cuprous nitride in No. 221, on the r2SCAN structure
functional: LC-ωPBE
computed min. direct gap: 5.55 eV
observed: Cu3N (Pm-3m): smallest direct gap 1.77 eV (direct Tauc gap, N-rich film sputtered in N2+Ar at 3.5 Pa, surface oxidised, transmission)

Na3WO4Cl in No. 129
functional: HSE06
computed min. direct gap: 6.28 eV

BaGa4Se7 in Pc
functional: r²SCANh
computed min. direct gap: 2.68 eV
observed: band gap 2.64 eV

wurtzite CdSe in P63mc, on the r2SCAN+rVV10 structure
functional: mBJ
computed min. direct gap: 1.95 eV
observed: band gap 1.74 eV (hexagonal)